The As-Fe pair (As_N–Fe_Ga) in wurtzite GaN (#186) (charge +2, spin 5/2, about Cs symmetry, nucleus: Ga with 3 N at 1.89 to 1.90 Å and 1 As at 2.42 Å, 4.0 Å from the atom with the most spin, mean of 2 alike) was studied in HSE06 hybrid DFT (remark: a state with opposed spins is lower; not HSE06's ground state), where its quadrupole coupling eQVzz/h of ⁶⁹Ga equals 51.1 MHz, its field-gradient asymmetry η equals 0.16, its net spin on the atom (in its Voronoi cell) equals 0.038 electrons, its net s spin on the atom (in its PAW sphere) equals -0.004 electrons, its net p spin on the atom (in its PAW sphere) equals 0.020 electrons and its net d spin on the atom (in its PAW sphere) equals 0.013 electrons.